formula & symmetry & case & method & local spin population from Voronoi analysis [electrons] \\
\hline
zinc-blende GaP & F-43m & Os on Ga's site, charge 0, spin 1/2, about C3v symmetry, nucleus: Ga with 4 P at 2.36 to 2.37 Å, 3.93 Å from the atom with the most spin, mean of 3 alike & r2SCAN on HSE06 geometries & 0.037 \\
ordered Hf0.5Zr0.5O2 & Pc & La-N pair (La_Zr–N_O), polar orthorhombic phase, Hf and Zr in alternate (001) planes, charge +1, spin 1/2, on the O site with 2 Hf and 2 Zr at a mean 2.19 Å, about C1 symmetry, nucleus: Hf with 7 O at 1.99 to 2.45 Å and 1 N at 2.14 Å, 2.14 Å from the atom with the most spin & DD-PBE0 on HSE06 geometries & -0.004 \\